r²SCAN predicts that a Zn atom (bonded to 4 O; 3.43 Å from the defect) at an O vacancy (charge 0; the missing O was bonded to 1 In, 1 Ga and 2 Zn; nearest metals Ga at 1.6 Å, Zn at 1.7 Å, In at 2.4 Å, Zn at 2.6 Å and Zn at 3.3 Å) in amorphous InGaZnO_x (In/Ga/Zn molar ratio 1/1/4) (remark: such values missed their lab check; a learned potential made the glass) has a ⁶⁷Zn NQCC (C_Q) of -18.7 MHz and a η_Q of 0.37.